Q: What does hybrid DFT (HSE06) give for O3 P1 Tl1 in P-31c?
A: The computed smallest direct band-gap energy Eg,dir is 4.25 eV.